PET-OMAD-S (machine-learned potential) run on tetragonal Ta7BaO9 in P4/mmm finished: elastic constant C44 = 107.3 GPa, Poisson's ratio (Hill average) = 0.263, longitudinal speed of sound in a polycrystal = 5.718 km/s, transverse speed of sound in a polycrystal = 3.242 km/s, elastic Debye temperature = 461.0 K